Calculated properties

C6F4Br2 [P21/c] | r2SCAN+D3(BJ) | mean distance from the Br site to its first shell of neighbours 1.868 Å
C18H19Br2FeN6O3S2 [Cc, monoclinic] | rVV10 | mean distance from the Br site to its first shell of neighbours 1.921 Å
W2N3Br3 [Pm, monoclinic] | r2SCAN+rVV10 | mean distance from the Br site to its first shell of neighbours 3.099 Å
CBr3F3Si [C2/m] | HSE06+D3 | mean distance from the Br site to its first shell of neighbours 2.177 Å
Cd3SbBr3 [Pm, monoclinic] | DFT-r2SCAN | mean distance from the Br site to its first shell of neighbours 2.785 Å